First-principles data

Interstitial B in diamond cubic Si in Fd-3m (charge +1, C3v symmetry) was studied in PBEsol at r2SCAN's lattice, where its smallest bond length r(B–Si) at the defect centre (64-site cell, one-point Brillouin-zone sampling) equals 2.043 Å.